Calculations on Y substituting for Al at the (01-12) twin boundary in corundum Al2O3 (defect charge 0, 1 atom per 0.98 nm² of GB plane) with r2SCAN (remark: not checked against measurements) yield an E_seg at the most stable segregation site, relative to a substitutional site in bulk Al2O3 (negative if bound) of -1.25 eV.